Calculated properties

melt-quenched amorphous InGaZnO<sub>4</sub> (quench rate 3 K/ps), O atom (bonded to 1 In, 1 Ga and 1 Zn; 2.89 Å from the defect) at an O vacancy (charge +2; the missing O was bonded to 1 In, 1 Ga and 2 Zn; nearest metals Zn at 2.2 Å, In at 2.5 Å, Ga at 2.7 Å, Zn at 3.0 Å and In at 3.5 Å) by HSE06 on r²SCAN geometries (remark: such values missed their lab check; a learned potential made the glass; includes a lasting rearrangement of the glass; the sign means little, as η is near 1) → C_Q(¹⁷O) 5.30 MHz